DFT results

Rb3Ag2NpBr9 in P-3m1, No. 164 by r2SCAN+U => minimum Ag–Br interatomic distance 2.72 angstrom, minimum Np–Br interatomic distance 2.77 angstrom, minimum Rb–Br interatomic distance 3.50 angstrom
ScRh2Ga in Fm-3m, No. 225 by r2SCAN => absorption cross section per unit volume of a small sphere in water from 400 to 700 nm 15 μm²/μm³, absorption cross section per unit volume of a small sphere in water from 700 to 1350 nm 4.7 μm²/μm³
WRh6Pt2 in C2/m, No. 12 by HSE06 => computed band-gap energy 0.0 eV
MnPd8Zn2 in Immm, No. 71 by r2SCAN => net magnetization 0.4 Bohr magnetons per atom
LiTaN2 in C2/c, No. 15 by r2SCAN => minimum Ta–N interatomic distance 2.06 angstrom, minimum Li–N interatomic distance 2.11 angstrom
CuPtO4 in P21/c, No. 14 by r2SCAN+U => avg. Bader charge (Cu) 1.43 e, avg. Bader charge (Pt) 1.88 e, avg. Bader charge (O) -0.83 e
La2PdGe3 in Pmm2 by r2SCAN => plasma frequency 2.86 eV, rms Fermi velocity ⟨v_F²⟩^(1/2) 4.82 ×10⁵ m/s, resistivity–mean free path product (ρλ) 30.9 ×10⁻¹⁶ Ω m², ħω_p,min 2.34 eV, Drude plasma energy (maximum over directions) 3.28 eV, best-axis ρλ 26.3 ×10⁻¹⁶ Ω m²
Nb2BeB in Amm2, No. 38 by r2SCAN => unscreened plasma energy of the conduction electrons 4.66 eV, minimum unscreened ħω_p over polarizations 3.82 eV, energy of the lowest-lying plasmon 20.80 eV, solar absorptance αs (opaque) 46 %, visible light transmittance of a 10 nm film 23 %, spectral width of the hyperbolic regime 0.00 eV